DFT (r2SCAN) run on W4BeB4(131) (space group Cmcm) finished: E_surf = 2.4 J/m^2
DFT (r2SCAN) run on Be11Al2Si11P24(10-1) (space group P1) (remark: may be polar) finished: E_surf = 1.3 J/m^2